At the r²SCAN level, CaCdNb4O12 (space group C2/m) shows an average nearest-neighbor distance around Ca (CN = 6) of 2.385 Å and an average nearest-neighbor distance around Cd (CN = 6) of 2.354 Å.
According to HSE06, Ca6SSe3Te2 (space group C2/m) has an average nearest-neighbor distance around Ca (CN = 6) of 3.032 Å.